HfO$_{2}$(-111) (monoclinic, clean surface), surface Hf atom (bonded to 6 O, and to F of the adsorbate; 1.4 Å below the adsorbate-free surface's top heavy atom) beside intact adsorbed XeF2, areal coverage of 0.76 per square nanometer; PBEsol ΔSCF on r²SCAN+rVV10 geometries (remark: its lab check passed, but had no case like this; at best metastable, as a reacted form is lower; less sure for a transition metal in a compound); Hf 4f7/2 CLS relative to the substrate component 0.17 eV